Computed values

ferroelectric sodium nitrite, (010) biaxial strain, ε∥ = +1%, ε⊥ = 0 | r²SCAN (remark: doubtful) | maximum first-shell bond length around sodium: 2.589 Å